formula, symmetry, system, theory, result, observed
monoclinic Al3B2P4As, "Cm, monoclinic", -, HSE06 hybrid DFT, formation energy per atom -0.39 eV per atom, -
Ta2WO6, P42/mnm, -, DFT (PBEsol), B0 275 GPa, -
Ba2AgGa3, Fmmm, "K substituting for Ba (next to 2 Ag and 10 Ga), 1 in 8", DFT (PBEsol), substitution energy E_sub 1.38 eV, -
chalcopyrite SnZnAs2, -, -, CAM-B3LYP, theoretical maximum gap around the Fermi energy 2.809 eV; theoretical energy gap between occupied and unoccupied states 2.809 eV, band gap 0.67 eV